First-principles data

Fe3NiPt4 [Pmma] | r2SCAN | Fe-3d N(EF) per eV per Fe atom 0.50 | Ni-3d N(EF) per eV per Ni atom 0.55 | Pt-5d N(EF) per eV per Pt atom 0.22
hexagonal Hf₄AuC₂Bi [No. 187] | r2SCAN | Hf-5d N(EF) per eV per Hf atom 0.75 | Au-5d N(EF) per eV per Au atom 0.12 | C-2p N(EF) per eV per C atom 0.14 | Bi-6s N(EF) per eV per Bi atom 0.015 | Bi-6p N(EF) per eV per Bi atom 0.26
ScAg8Al4 [I4/mmm] | r2SCAN | Sc-3d N(EF) per eV per Sc atom 1.44 | Ag-4d N(EF) per eV per Ag atom 0.055 | Al-3p N(EF) per eV per Al atom 0.35
tetragonal PdAuIn₄ [No. 123] | r2SCAN | Pd-4d N(EF) per eV per Pd atom 0.13 | Au-5d N(EF) per eV per Au atom 0.064 | In-5s N(EF) per eV per In atom 0.069 | In-5p N(EF) per eV per In atom 0.31
orthorhombic HfCrB₄ [No. 65] | r2SCAN | Hf-5d N(EF) per eV per Hf atom 0.29 | Cr-3d N(EF) per eV per Cr atom 0.86 | B-2p N(EF) per eV per B atom 0.062
cubic Zr₁₁Os₄ [No. 225] | r2SCAN | Zr-4d N(EF) per eV per Zr atom 0.83 | Os-5d N(EF) per eV per Os atom 0.31
Fe3PdPt6 [P21/m] | r2SCAN | Fe-3d N(EF) per eV per Fe atom 0.77 | Pd-4d N(EF) per eV per Pd atom 0.62 | Pt-5d N(EF) per eV per Pt atom 0.42
tetragonal Mg₂Pt₅Cu [No. 139] | r2SCAN | Pt-5d N(EF) per eV per Pt atom 0.57 | Cu-3d N(EF) per eV per Cu atom 0.17
orthorhombic Sr₄CaPd₂ [No. 46] | r2SCAN | Sr-4d N(EF) per eV per Sr atom 0.56 | Ca-3d N(EF) per eV per Ca atom 0.39 | Pd-4d N(EF) per eV per Pd atom 0.056
trigonal MnPtIrO₆ [No. 163] | r2SCAN+U | Mn-3d N(EF) per eV per Mn atom 0.33 | Pt-5d N(EF) per eV per Pt atom 0.33 | Ir-5d N(EF) per eV per Ir atom 0.46 | O-2p N(EF) per eV per O atom 0.19
orthorhombic Mg₂NiPdGa₄ [No. 38] | r2SCAN | Ni-3d N(EF) per eV per Ni atom 0.38 | Pd-4d N(EF) per eV per Pd atom 0.14 | Ga-4s N(EF) per eV per Ga atom 0.055 | Ga-4p N(EF) per eV per Ga atom 0.35
tetragonal Cr₂RuIr₉ [No. 123] | r2SCAN | Cr-3d N(EF) per eV per Cr atom 0.75 | Ru-4d N(EF) per eV per Ru atom 1.06 | Ir-5d N(EF) per eV per Ir atom 0.66